Computed values

Within rev-vdW-DF2, CH3OH* → CH3* + OH* on C6H6-precovered Mo(321) (1.2 C6H6/nm²) (1.67 nm² surface supercell) (remark: not checked against measurements) is found to have a reaction energy E_rxn, non-interacting separate adsorbates of -2.24 eV.